Within PET-OMAD-S (machine-learned potential), Pb₂SnSSe₂ [Imm2] is found to have a V/N of 26.8 Å³ per atom.